DFT results

According to DD-r2SCAN, Pt on Ga's site in InGaZnO4 in P2/m (with its cations ordered, in its lowest form at each charge) (remark: the supercell may bias an open shell's anisotropy; not checked against measurements) has a slope of the formation energy with tensile biaxial strain in the (001) plane (charge 0) of -109 meV/% and a slope of the formation energy with tensile strain under uniaxial stress along [100] (charge 0) of 35 meV/%.

According to r2SCAN+rVV10, the etch step (*O)2Si(OH)2 + H2O(g) → (*O)Si(OH)3 + *OH (H2O breaking the Si-O back bond, with a neighbouring group of the surface as the proton's relay; once the site has reacted with 1 H2O) on OH-functionalized amorphous SiO2 at 4.1 OH/nm² (Si site with initial Si-O bond lengths of 1.62, 1.63, 1.63 and 1.64 Å, cleavage of the 1.64 Å bond, 1.45 nm² surface cell) (remark: one patch of a glass that a learned potential made; one site of one small amorphous model; the surface is metastable, as it has a lower form) has a highest occupied level of the slab (before the step, relative to vacuum) of -7.89 eV, a lowest unoccupied level of the slab (before the step, relative to vacuum) of -1.90 eV and a change in the cell's outward dipole (with the products adsorbed, from the surface before the step) of 0.06 e Å.